DFT results

formula; space group; functional; calculated offset of the absorption onset above the band gap [eV]; direct optical absorption onset E_onset at 10 μm⁻¹ [eV]; direct optical absorption coefficient α at λ = 589 nm [per μm]; theoretical maximum power conversion efficiency of a 0.5 μm thick solar cell from direct absorption [%]
Cs3K2AgSb2; R-3m, rhombohedral; r²SCAN+rVV10 shifted to the HSE06 gap; 0.36; 2.43; 0.00; 16.0